First-principles data

PBEsol predicts that tetragonal CaCu2GeSe4 (I-4) (remark: doubtful: the gap is so narrow that the bands may be inverted) has a CBM effective mass of 0.07 m_e.
GLLB-SC predicts that tetragonal Mg2STe (P4/mmm) (at 2 GPa) has a CBM effective mass of 0.31 m_e.
WC gives a two-dimensional structure of BiSb5Se9 (+1.6% in-plane uniaxial strain perpendicular to the shortest lattice vector) a CBM effective mass of 0.11 m_e.
GFN1-xTB (tight binding) gives trigonal WMoSSe3 (P3m1) ((0001)-plane biaxial strain: -3%) a CBM effective mass of 0.90 m_e.
LDA predicts that orthorhombic ScPb2SbO6 (Imm2) (-2.4% (100) biaxial strain, out-of-plane dimension fixed) has a CBM effective mass of 0.31 m_e.
PBEsol gives monoclinic In7AlP7As (Pm) (+1.5% (001) biaxial strain, out-of-plane dimension fixed) a CBM effective mass of 0.04 m_e.
rev-vdW-DF2 gives monoclinic Pb2SnO3 (P21/m) (uniaxial strain ∥ [100]: -3.6%, transverse dimensions constant) a CBM effective mass of 0.28 m_e.
SCAN gives SrPbZrTiO6 (F-43m) (remark: doubtful) a CBM effective mass of 0.73 m_e.